Calculated properties

Within r²SCAN, Zn2GeO4 (I-42m) is found to have a net spin moment of 0.00 μB/atom.

Within r²SCAN+rVV10, BTeO3F (R3) is found to have a ΔEf of -1.94 eV/atom.

Within r²SCAN+D4, the copper mercury aluminum bromide CuHgAlBr6 (C2) is found to have a mass per unit volume of 4.66 g/cm³ and an E_hull (compound itself excluded from the hull) of 15 meV/atom.

cubic K3AlF6 was studied in r²SCAN, where its net spin moment equals 0.00 μB/atom.

Within PBEsol, CsCd2As2 (I4/mmm) is found to have a net spin moment of 0.00 μB/atom.

Within r²SCAN+rVV10, at 0 K, by one route, TbO(OH) (P21/m) is found to have a spontaneous polarization Ps of 0.0 μC/cm².

Within r²SCAN+D4, AlHTe2 (Pm) is found to have a mass per unit volume of 4.22 g/cm³ and an E_hull (compound itself excluded from the hull) of 84 meV/atom.

Within r²SCAN, the lanthanum nickel carbide LaNiC2 (Cc) is found to have a calculated bandgap of 0.00 eV. When LaNiC2 (CeNiC2 type, Amm2) is measured, the band gap is 0 eV (a metal, no gap).

SrAlGeH (P3m1) (temperature: 300, doping: 19) was studied in a constant relaxation time in r²SCAN, where its thermoelectric power from the band structure alone for 10¹⁹ electrons/cm³ at 300 K equals -342 μV/K and its thermoelectric power from the band structure alone for 10¹⁹ holes/cm³ at 300 K equals 277 μV/K.

Within r²SCAN, Y(CO3)(OH) (Fdd2) is found to have a cell volume per atom of 10.4 Å^3/atom.

Within r²SCAN, the La-Ru compound La3Ru (Pnma) is found to have a current spin polarisation (positive for majority spin) of 0.0 %, a minimum directional plasma frequency of 1.68 eV, a ħω_p (largest principal component) of 1.86 eV, a bulk resistivity times mean free path, ρ0λ of 32.6 10⁻¹⁶ Ω m², a ρ × λ (best axis) of 28.6 10⁻¹⁶ Ω m² and a ρλ along the worst axis of 35.8 10⁻¹⁶ Ω m².

ScMgNiIn (F-43m) was studied in r²SCAN, where its ΔEf equals -0.30 eV/atom.

Ti2B2O (P-6m2) (compare: mixture) was studied in PBE against the same mixture, where its PBE decomposition energy Ed (compound minus competing-phase mixture) equals 61 meV/atom.

TlC2N3 (Imm2) was studied in r²SCAN+rVV10, where its ΔEf equals 0.27 eV/atom.

the molybdenum phosphide MoP2 (C2/m) was studied in PBEsol, where its electrical resistivity due to phonon scattering at 300 K along the least resistive direction equals 21.86 μΩ·cm, its electrical resistivity anisotropy ratio (max/min) equals 4.85, its Ziman resistivity ρe-ph at T = 77 K equals 3.47 μΩ·cm, its temperature coefficient of the phonon-limited resistivity at 300 K equals 0.41 % per K, its Drude scattering time τ at 300 K equals 16.7 fs and its Drude plasma frequency ωp from PBEsol equals 2.58 eV.

the thallium silver cadmium selenide TlAgCdSe2 (I-4m2) was studied in PBEsol, harmonic, where its lowest Γ-point optical phonon frequency (PBEsol, negative if imaginary) equals 22 1/cm, its PBEsol maximum zone-center phonon frequency without the nonanalytic term equals 161 1/cm, its min ωph(q) over cell-doubling q (PBEsol, < 0 if imaginary) equals 16 1/cm, its most negative phonon frequency (PBEsol, 0 if no imaginary modes) equals 0 1/cm, its highest phonon frequency calculated with PBEsol equals 183 1/cm and its PBEsol mean phonon frequency ⟨ω⟩ equals 84 1/cm.

Within rev-vdW-DF2, the lead gallium bromide PbGa2Br8 (C2/m) is found to have a ΔEf of -0.82 eV/atom.

Within HSE06, CrSI (Pmmn) is found to have a calculated bandgap of 1.36 eV.

the bismuth platinum selenide BiPtSe (P2_13) was studied in r²SCAN, where its mass per unit volume equals 11.66 g/cm³, its E_hull (compound itself excluded from the hull) equals -22 meV/atom, its E_coh equals 3.89 eV/atom and its Fermi-level density of states equals 0.47 per eV per atom.

In4As2Se3 (Imm2) was studied in r²SCAN, where its r2SCAN-calculated ε_inf equals 8.47.

Within r²SCAN+rVV10, ScMoCrGa (P42/mmc) is found to have a largest principal effective mass of holes of 1.32 m₀, a splitting between the top two valence bands at the VBM of 0.06 eV, a minimum energy separation to the next conduction band for states near the CBM of 0.25 eV and a smallest energy separation to the next band among states near the valence band maximum of 0.00 eV.

Within r²SCAN, PbBiVO5 (P-1) is found to have an effective mass of electrons of 4.20 m₀.

ThZnAsN (R-3m) was studied in r²SCAN with spin-orbit coupling, where its E_inv (r2SCAN, negative for inverted bands) equals 1.00 eV.

Within r²SCAN, Ti(SeO3)2 (P-3) (window: 700 1400) is found to have a position of the strongest Raman peak between 700 and 1400 cm⁻¹ of 929 1/cm, a Raman efficiency of the most intense line between 700 and 1400 cm⁻¹ of 5.3 10⁻⁹ per cm and steradian, a total Raman efficiency S_tot in the 700–1400 cm⁻¹ window without LO lines of 5.3 10⁻⁹ per cm and steradian, an area fraction of the most intense Raman band in the 700–1400 cm⁻¹ range among all bands above 50 cm⁻¹ (excluding longitudinal modes) of 0.0 % and a frequency of the highest optical mode at q = 0 neglecting LO–TO splitting of 929 1/cm.

the manganese aluminum telluride MnAl2Te4 (I-4) was studied in r²SCAN+rVV10, where its ΔEf equals -0.55 eV/atom.

Heusler Ru2VSi was studied in r²SCAN, where its vF (rms) equals 2.19 10⁵ m/s.

the Ti-Tc-Al compound TiTc2Al2 (I4/mmm) was studied in PBEsol, where its ΔEf equals -0.41 eV/atom.

the strontium magnesium hydride SrMgH4 (Cmc2_1) was studied in the Bethe-Salpeter equation (on r²SCAN's bands), where its BSE-calculated electron–hole binding energy of the lowest-lying spin-singlet exciton equals 0.641 eV, its energy of the first bright exciton relative to the lowest singlet exciton equals 0.000 meV, its energy difference ΔE between the first non-dark singlet state and the lowest singlet state equals 0.000 meV, its total oscillator strength per unit volume of the lowest-energy bright exciton equals 0.16 per nm³, its first bright exciton's oscillator strength in its most strongly absorbed polarisation equals 0.5 per nm³ and its exciton singlet–triplet splitting equals 147.6 meV.

Ta2BCl2 (P-3m1) was studied in r²SCAN+rVV10, where its mass per unit volume equals 8.60 g/cm³, its E_hull (compound itself excluded from the hull) equals 53 meV/atom, its E_coh equals 6.32 eV/atom and its Fermi-level density of states equals 0.17 per eV per atom.

ScTiCN (R3m) was studied in phonons alone in r²SCAN, at 300 K, where its electron mean free path λ at 300 K (r2SCAN) equals 10.4 nm.

PbHg2Br3Cl3 (R3) was studied in HSE06, where its calculated direct gap Eg^dir equals 3.45 eV.

the Y-Pt-Au compound Y2PtAu (Fm-3m) was studied in PBE, where its net spin moment equals 0.00 μB/atom.